intermetallic Pt7Co [Fm-3m] | r2SCAN | formation energy: -0.09 eV per atom
Li2LaSbTe3S [Pm] | r2SCAN | atomic volume: 28.8 Å^3/atom
titanium nickel germanide TiNiGe [P-6m2], using the TiIrGe cell parameters | OFR2 | electronic density of states near the Fermi level (within about 0.2 eV): 0.671 states/eV per atom | average Fermi velocity: 2.590 10⁵ m/s
ordered GeTe0.5S1.5 [C2], -1% uniaxial strain parallel to [010] | HSE06 | maximum distance from Ge to its first-shell neighbors: 2.238 angstrom
WInO4 [Cmmm] | r2SCAN | cell length a: 6.781 angstrom | lattice parameter b: 7.007 angstrom | c-axis length: 3.062 angstrom | ρ: 8.280 g/cm^3 | mean nearest-neighbour distance: 1.984 angstrom | shortest W–neighbor distance in the first coordination shell: 1.898 angstrom
intermetallic Ta2Pd4Ag3 [C2/m] | PET-OMat-S (machine-learned potential) | wavenumber of the lowest-lying optical phonon at the Brillouin zone centre (negative if imaginary): 72.70 cm-1
CsVAs2O7 [C2], biaxially strained by +4.5% in the (010) plane | HSE06 | magnetic moment: 0.18 μB per atom
Co3FePdNi3 [P4mm] | SCAN+rVV10 | electronic density of states near the Fermi level (within about 0.2 eV): 0.760 states/eV per atom | spin polarization near the Fermi level: -63.94 % | highest spin magnetic moment among all atomic sites: 2.956 Bohr magnetons
AlB5N3Sb3 [Amm2] | HSE06 (remark: doubtful) | electronic density of states near the Fermi level (within about 0.4 eV): 0.145 states/eV per atom
rubidium calcium mercury fluoride Rb2CaHgF6 [Fm-3m] | PET-MAD-S 1.6 (machine-learned potential) | atomic volume: 18.1 Å^3/atom
C3Se8 [P-1] | LDA | atomic volume: 21.6 Å^3/atom
Zr4NiGaN2 [P-6m2] | PBEsol | formation energy: -1.15 eV per atom
SnHBr3 [P6_3] | rVV10 | atomic volume: 30.9 Å^3/atom
ScAgMo2O8 [P-3m1] | AM05 (remark: doubtful) | CBM effective mass: 1.30 m0
Ti2HfTaC2N2 [C2/m] | HSE06 | formation energy: -1.32 eV per atom
Ta2HfGe3C6 [P3m1] | PBEsol | wavenumber of the lowest-lying optical phonon at the Brillouin zone centre (negative if imaginary): 35.08 cm-1
intermetallic Pt3Rh2Al [Cmmm] | PBEsol | θD from elastic constants: 348.8 K
niobium molybdenum selenide Nb2Mo3Se10 [Cm], biaxially strained by -3.6% in the (001) plane | r2SCAN+rVV10 | electronic density of states near the Fermi level (within about 0.4 eV): 0.284 states/eV per atom | E_strain: 23.14 meV per atom | average in-plane normal stress (+ tensile, − compressive): -5.359 GPa
Ta2HfS2Se4 [P3m1] | r2SCAN+rVV10 | atomic volume: 22.9 Å^3/atom
Zr2N2Te [Immm], +3% (001) biaxial strain, out-of-plane dimension fixed | PBEsol (remark: doubtful: the gap is so narrow that the bands may be crossed or inverted) | calculated band gap: 0.02 eV
molybdenum chromium ruthenium nitride Mo2CrRuN4 [P-3m1] | PBEsol | atomic volume: 9.3 Å^3/atom
intermetallic NiCuAl4 [C2/m] | MACE-MPA-0 (machine-learned potential) | formation energy: -0.20 eV per atom
intermetallic Fe3Ir3Co8 [Cmmm], +3% uniaxial strain parallel to [010] | PBEsol | cell length a: 3.573 angstrom | lattice parameter b: 25.57 angstrom | c-axis length: 3.538 angstrom | ρ: 12.49 g/cm^3 | mean nearest-neighbour distance: 2.470 angstrom | shortest Ir–neighbor distance in the first coordination shell: 2.514 angstrom
intermetallic Zr5Ru4Co [P4/mmm], at 12 GPa | r2SCAN | atomic volume: 16.1 Å^3/atom
intermetallic Hf3CoBi [P2_1/m] | PET-OMat-S (machine-learned potential) | VRH shear modulus G: 36.81 GPa | Young's modulus (Voigt–Reuss–Hill average): 94.79 GPa | polycrystalline Poisson's ratio ν (Hill average): 0.288 | polycrystalline P-wave velocity: 3.157 km/s | transverse elastic wave velocity in the polycrystal: 1.724 km/s | θD from elastic constants: 205.7 K
intermetallic FePd2PtNi4 [Pmmm], using the FeCo2PtNi4 cell parameters | PBEsol | magnetic moment: 0.74 μB per atom
Ba3Zn2O5 [Immm] | PBEsol | atomic volume: 16.6 Å^3/atom
Rh4Zn3Sn [I4/mmm] | SCAN+rVV10 | formation energy: -0.50 eV per atom
EuAuBi [P63/mmc] | PBEsol | magnetic moment: 2.32 μB per atom
Ta4MoSi3 [I4/mcm] | SevenNet-l3i5 (machine-learned potential) | compression modulus: 199 GPa
intermetallic W4NbMo5 [P4/mmm], using the Ta4NbMo5 cell parameters | PBEsol (remark: doubtful) | electronic density of states near the Fermi level (within about 0.2 eV): 0.610 states/eV per atom
intermetallic PdAu3Ga6 [P3m1], at 12 GPa | LDA | electronic density of states near the Fermi level (within about 0.2 eV): 0.279 states/eV per atom